Simulation summary

[HSE] ε-Al8Fe5, Ge_Al defect (11-fold site), 1 in 16: density of states within about 0.4 eV of the Fermi level = 0.298 states/eV per atom, spin polarisation near the Fermi level = -13.69 %, net spin moment of the cell = 21.31 μB, largest spin moment on one atom = 2.808 μB
[GGA-PBEsol] CoPdO2 delafossite, Ti_Co defect, 1 in 7 (remark: doubtful): density of states within about 0.4 eV of the Fermi level = 0.381 states/eV per atom
[PBEsol+SOC] tetragonal Cu4Ni4Pt (#139): density of states within about 0.2 eV of the Fermi level = 1.085 states/eV per atom
[BEEF-vdW] MoWCoNi4Cu (I4mm): net moment = 0.42 μB/atom